Q: What does DFT-r2SCAN give for LiNbO3-type LiOsO3?
A: The V_zz(Os) is 1.59 ×10²¹ V/m² and the asymmetry parameter of the electric field gradient at Os is 0.00.

Q: What does DFT-r2SCAN give for Mg5Pt2Bi2 (No. 64)?
A: The V_zz(Pt) is -18.2 ×10²¹ V/m² and the asymmetry parameter of the electric field gradient at Pt is 0.33.

Q: What does r2SCAN+rVV10 give for the 197Au Mössbauer spectrum of BaYAuTe2S (No. 63)?
A: The quadrupole splitting ΔE_Q of Au is -0.26 mm/s, the V_zz(Au) is -2.25 ×10²¹ V/m² and the asymmetry parameter of the electric field gradient at Au is 0.75.

Task: estimate the r2SCAN+rVV10 with HSE06 band edges result for a film of tetragonal Pb2ZrTiO6(110) [perovskite (100)] on rock-salt KF(100) (remark: this method missed its lab check).
Answer: CBO (Pb2ZrTiO6 relative to KF) -0.55 eV

Task: estimate the r2SCAN with HSE06 band edges result for Sb_Pb in PbTi2O6 (No. 12) (equilibrated with the crystal's decomposition phases).
Answer: energy of formation for net charge +1 with the electron chemical potential at the VBM -1.05 eV

Q: What does DFT-r2SCAN give for the 197Au Mössbauer spectrum of La5AuZn2 (No. 140)?
A: The quadrupole splitting ΔE_Q of Au is -0.96 mm/s, the V_zz(Au) is -9.04 ×10²¹ V/m² and the asymmetry parameter of the electric field gradient at Au is 0.00.

Q: What does HSE06 + spin-orbit coupling give for hole transport in double perovskite Ba2YBiO6?
A: The thermopower S with 1e+18 carriers/cm³ at 300 K is 753 μV/K, the thermopower S with 1e+19 carriers/cm³ at 300 K is 554 μV/K, the thermopower S with 1e+20 carriers/cm³ at 300 K is 358 μV/K and the thermopower S with 1e+21 carriers/cm³ at 300 K is 172 μV/K.

Task: estimate the DFT-r2SCAN result for NiRh6Ir (C2/m).
Answer: V_zz(Ir) -1.91 ×10²¹ V/m² and asymmetry parameter of the electric field gradient at Ir 0.93

Q: What does r2SCAN + spin-orbit coupling give for Ta4FeAs (P4/mcc)?
A: The orbital contribution to the Fe magnetic moment with spins oriented along the c axis is 0.020 μ_B and the μ_orb of Fe (spins ∥ [110]) is 0.017 μ_B.

Q: What does r2SCAN+rVV10 give for C3H4LiN7O (No. 2) (at a temperature of 300 K)?
A: The median speed of the phonons responsible for heat conduction along the easiest heat-flow direction is 2.9 km/s and the median τ_ph (heat carriers, highest-κ direction) is 5.6 ps.

Task: estimate the HSE06 + spin-orbit coupling result for conduction electrons in Rb3Ta(O2)4 (No. 121).
Answer: thermopower S with 1e+18 carriers/cm³ at 600 K -716 μV/K, thermopower S with 1e+19 carriers/cm³ at 600 K -518 μV/K, thermopower S with 1e+20 carriers/cm³ at 600 K -324 μV/K and thermopower S with 1e+21 carriers/cm³ at 600 K -154 μV/K

Q: What does r2SCAN+U shifted to the HSE06 gap give for MnIn(BF4)2 (No. 164)?
A: The refractive index n (λ = 589 nm) is 1.35.

Task: estimate the DFT-r2SCAN result for VCrPd4 (No. 123).
Answer: V 3d-band center vs. E_F (occupied states) -1.63 eV, Cr 3d-band center vs. E_F (occupied states) -2.02 eV and Pd 4d-band center vs. E_F (occupied states) -3.13 eV

Q: What does r2SCAN + spin-orbit coupling give for Ni6CuAl (No. 123)?
A: The magnetocrystalline anisotropy coefficient is 0.085 MJ/m³, the MAE is 0.0076 meV per magnetic atom, the anisotropy field B_a is 0.54 T, the magnetic hardness parameter κ is 0.82 and the upper bound on (BH)_max is 31 kJ/m³.

Task: estimate the r2SCAN with HSE06 band edges result for Nb on Mo's site in Bi2Mo3O12 (P21/c) (site 4e at 0.42 0.65 0.11, in the growth that favours it most).
Answer: energy of formation for net charge +2 with the electron chemical potential at the VBM 0.31 eV and energy of formation for net charge -1 with the electron chemical potential at the VBM 2.58 eV

Task: estimate the r2SCAN+rVV10 with HSE06 band edges result for a film of orthorhombic Bi2SiO5(110) on perovskite GdScO3(100) (remark: 4f levels left out; this method missed its lab check).
Answer: CBO (Bi2SiO5 relative to GdScO3) -2.33 eV